Calculated properties

We ran LDA on cubic CoIn₄ (space group Im-3m, cubic) and found that its net moment is 0.1 μB/atom.

When cubic triiron aluminide (Fe₃Al) (space group Fm-3m, cubic) (-2% biaxial strain in the (111) plane) is calculated with r²SCAN, the net moment is 1.8 μB/atom. Measurements on unstrained Fe3Al (Fm-3m) find a saturation moment per atom of 1.3 μB.

When orthorhombic FeMnNiPt (space group Pmmm, orthorhombic) is calculated with BLYP, the net moment is 0.0 μB/atom.

When monoclinic MoPt₂Se₈V (space group P2, monoclinic) is calculated with r2SCAN+rVV10 (remark: doubtful), the net moment is 0.1 μB/atom.